When the (010) As5 Ga6 P1 surface (Cm) (thickness t = 11.9 Å) is calculated with PBEsol, the valence band maximum below the vacuum level is 5.0 eV. When a 2D sheet of ordered WS₁.₅Te₀.₅ is calculated with HSE06+SOC (remark: doubtful), the valence band maximum below the vacuum level is 6.0 eV. When the (100) facet of magnesium zirconium nitride MgZrN₂ (Pnma) (thickness t = 9.6 Å) is calculated with optB86b-vdW, the valence band maximum below the vacuum level is 4.4 eV. We ran PBEsol on the (001) surface of NaO4I (C2/c) (5.9 Å film) and found that its valence band maximum below the vacuum level is 8.2 eV. When the (001) Cs1 H1 O7 S2 surface (P1̄) (thickness t = 8.6 Å) is calculated with LDA, the valence band maximum below the vacuum level is 6.9 eV. We ran HSE06+D3 on a sheet of TlAu3O6 (C2/m) (2 layers) and found that its valence band maximum below the vacuum level is 7.6 eV. We ran HISS on the (11-20) surface of CuSiAsS (R3m) (7.5 Å film) and found that its valence band maximum below the vacuum level is 6.1 eV. When the (112̄0) 2H-YCuO₂ surface (thickness t = 5.3 Å) is calculated with PBEsol, the valence band maximum below the vacuum level is 3.6 eV. When In substituting for Pb in a sheet of PbZnSeTe (1 in 9) is calculated with HISS (remark: doubtful), the valence band maximum below the vacuum level is 6.0 eV. We ran PBEsol on the (001) facet of potassium tribromide (KBr₃) (P1̄) (thickness t = 7.0 Å) and found that its valence band maximum below the vacuum level is 6.0 eV. We ran r2SCAN on the (112̄0) Cd5 S1 Se1 Te3 surface (R3m) (thickness t = 4.4 Å) and found that its valence band maximum below the vacuum level is 5.8 eV. When the (100) Be2 Ge1 P4 Sn1 surface (I4̄) (thickness t = 13.2 Å) is calculated with LDA (remark: doubtful: the cells may differ in a second way, such as a distortion that only some of them made, so their differences needn't come from the stated change), the valence band maximum below the vacuum level is 5.3 eV. We ran HISS on the (100) facet of trilead tetraoxide (Pb₃O₄) (Pbam) (thickness t = 10.2 Å) and found that its valence band maximum below the vacuum level is 7.0 eV. We ran r²SCAN+D4 on the (010) ordered Cd₀.₂Zn₀.₈S surface (Imm2) (thickness t = 9.6 Å) and found that its valence band maximum below the vacuum level is 6.2 eV. We ran HSE12s on the (0001) 1T-Li₂NiO₂ surface (thickness t = 14.8 Å) and found that its valence band maximum below the vacuum level is 4.3 eV. We ran LDA on a (10-10) film of NaSrBi (about 7 Å thick (on the ordered crystal's own axes), with Ca for the outermost Sr) and found that its valence band maximum below the vacuum level is 3.7 eV. We ran r2SCAN on indium on the tungsten site in a sheet of tungsten(IV) selenide (WSe₂) (1 in every 12 substituted) and found that its valence band maximum below the vacuum level is 5.1 eV. When a 2D sheet of At2 Br1 (C2) (2 ML) is calculated with rVV10, the valence band maximum below the vacuum level is 5.9 eV. We ran LDA on the (010) facet of bismuth gallium oxide BiGaO₃ (Pmc2₁) (thickness t = 5.9 Å) and found that its valence band maximum below the vacuum level is 5.7 eV. We ran LDA on the (100) Al2 As2 In1 Sb1 surface (I4̄m2) (thickness t = 10.6 Å) and found that its valence band maximum below the vacuum level is 5.0 eV. When a 2D sheet of S2 Se4 Zr3 is calculated with HSE06, the valence band maximum below the vacuum level is 6.4 eV. When the (101̄0) facet of strontium nickelate (SrNiO₃) (P6₃mc) (thickness t = 4.6 Å) is calculated with LDA+U, the valence band maximum below the vacuum level is 4.2 eV. When the (100) facet of vanadium(III) oxyfluoride (VOF) (Pnma) (thickness t = 10.5 Å) is calculated with r2SCAN, the valence band maximum below the vacuum level is 4.8 eV. We ran SG4 on the (001) ordered LiTe₀.₅S₁.₅ surface (P2₁/c) (thickness t = 7.7 Å) and found that its valence band maximum below the vacuum level is 5.4 eV. We ran r2SCAN on the (100) Ge1 Hg1 Rb2 Se4 surface (I4̄) (thickness t = 11.6 Å) and found that its valence band maximum below the vacuum level is 5.5 eV. We ran HISS on the (001) surface of ScGa2AlO6 (C2/c) (5.2 Å film) and found that its valence band maximum below the vacuum level is 8.8 eV. When the (100) facet of rubidium magnesium antimonide RbMgSb (P4/nmm) (thickness t = 21.8 Å) is calculated with r2SCAN, the valence band maximum below the vacuum level is 3.5 eV. When the (112̄0) Cd1 Se2 Te2 Zn3 surface (R3m) (thickness t = 10.5 Å) is calculated with r²SCAN+D4, the valence band maximum below the vacuum level is 5.6 eV. When the (100) facet of potassium lithium arsenide KLi₂As (Pmmn) (thickness t = 8.9 Å) is calculated with LDA, the valence band maximum below the vacuum level is 3.8 eV. When a (100) thin film of barium strontium sulfide Ba₂SrS₃ (approximately 11 Å thick, {110} in cubic notation, with radium replacing the outermost barium) is calculated with mBEEF, the valence band maximum below the vacuum level is 3.9 eV. When a 2D sheet of ordered Sn₀.₅Ge₀.₅Se₂ (P2/m) (2 ML) is calculated with r²SCAN+rVV10, the valence band maximum below the vacuum level is 6.1 eV. When the (112̄0) corundum-type divanadium trioxide surface (R3̄c) (thickness t = 7.2 Å) is calculated with HSE06 (remark: doubtful: the result may owe much to the strain of another method's geometry), the valence band maximum below the vacuum level is 5.1 eV.